Calculated properties

formula & theory & d(Cu_ads–Al_surf), shortest [Å] & shortest bond between an Cu atom of the adsorbate and an Cu atom of the surface [Å] & d(C_ads–Al_surf), shortest [Å] & Cu–C bond distance in the adsorbate [Å] & longest C–C bond in the adsorbed species [Å] \\
\hline
Cu(cyclo[CH2CH2CHCHCH2CHCHCH]) adsorbed on Al/Cu-terminated η2-CuAl(001) (axes b < c < a) & rev-vdW-DF2 & 2.41 & 2.44 & 2.13 & 2.13 & 1.54 \\